B2CoFeSc (I-4m2)
functional: r2SCAN + spin-orbit coupling
orbital moments (spins along c, Fe): 0.037 μB